Calculated properties

Crystal; Case; Functional; Remark; Result
bare Mo(110); "reaction Ru(EtCp)2 → C14H17Ru* + H* (by C-H scission; Ru(EtCp)2 = bis(ethylcyclopentadienyl)ruthenium) at a full inhibitor layer of butanal (bound by butanal → C4H7O* + ½ H2; 5.9 per nm²), 1.54 nm² cell"; r²SCAN+rVV10; the inhibitors move aside, over an unknown barrier; "Bader charge of the reacting Mo atom at the transition state 0.28 e; Bader charge of the reacting C atom at the transition state -0.23 e; Bader charge of the reacting H atom at the transition state -0.19 e"
bare W(110); "reaction MoO2Cl2 → MoO2Cl* + Cl* at a full inhibitor layer of aniline (bound by aniline → C6H6N* + ½ H2; 2.0 per nm²), 1.48 nm² cell"; r²SCAN+rVV10; an unconfirmed saddle; "Bader charge of the reacting Mo atom at the transition state 1.20 e; Bader charge of the reacting Cl atom at the transition state -0.66 e"
amorphous SiO2 surface with an OH density of 4.1 nm⁻²; "reaction O-H* + MoCl5 → O-MoCl4* + HCl at a full inhibitor layer of 1,3-diisopropylimidazol-2-ylidene (bound by IiPr + H* → C9H17N2*; 0.7 per nm²), surface cell area 1.45 nm²"; r²SCAN+rVV10; "an unconfirmed saddle; one patch of a glass that a learned potential made; the slab has a lower form"; "Bader charge of the reacting Mo atom at the transition state 2.25 e; Bader charge of the reacting Cl atom at the transition state -0.55 e"
a-Si3N4 with 4.3 NH2/nm² and 4.3 NH/nm²; reaction N-H* + MoO2(acac)2 → N-MoO(OH)(acac)2* (MoO2(acac)2 = bis(acetylacetonato)dioxomolybdenum), surface cell area 2.33 nm²; r²SCAN+rVV10; "one patch of a glass that a learned potential made; the slab has a lower form"; "Bader charge of the reacting Mo atom at the transition state 2.73 e; Bader charge of the reacting O atom at the transition state -1.03 e"